Within r2SCAN meta-GGA, FePd2Ni5 (C2/m) is found to have a density of states within about 0.4 eV of the Fermi level of 0.908 states/eV per atom, a spin polarisation near the Fermi level of -64.33 % and a largest spin moment on one atom of 3.106 μB. Neutral antisite Al on the Si sublattice (Al_Si) in PtAl4Si (R-3m) (24-site supercell) was studied in r2SCAN meta-GGA (remark: doubtful), where its density of states within about 0.4 eV of the Fermi level equals 0.314 states/eV per atom. Substitutional W on the Nb site (W_Nb) (site 5 of 7) in HfNb7C6Si2 (P3m1) (W doping level: 3.57%) was studied in HISS (remark: doubtful: a reported test of magnetic order or of stability may not show what is said of it), where its density of states within about 0.4 eV of the Fermi level equals 0.296 states/eV per atom. Within HISS, substitutional Mg on the Sc site (Mg_Sc) (next to 9 Ag and 1 Au) in Sc2AuAg3 (P4mm) (1 out of 8) is found to have a density of states within about 0.4 eV of the Fermi level of 0.337 states/eV per atom. Within r²SCAN+D3(BJ), substitutional Zn on the Cu site (Zn_Cu) in SrCu4As2 (P4_2/mnm) (1 out of 16) is found to have a density of states within about 0.4 eV of the Fermi level of 0.231 states/eV per atom. Within WC, Bi substituting for Sn (site 3 of 3) in Sr2MgPt2Sn3 (Cm) (1 in 12) is found to have a density of states within about 0.4 eV of the Fermi level of 0.390 states/eV per atom. Substitutional Ge on the Al site (Ge_Al) (next to 6 Al and 6 Ta) in TiTa5Al2C4 (P3m1) (1 out of 8) was studied in GAM, where its density of states within about 0.4 eV of the Fermi level equals 0.285 states/eV per atom. Within HSE06 hybrid DFT, a neutral vacancy on the Sr sublattice (V_Sr) (next to 3 Pd) in Sr8Pd5Au (I-4) (28-site supercell) is found to have a density of states within about 0.4 eV of the Fermi level of 0.355 states/eV per atom.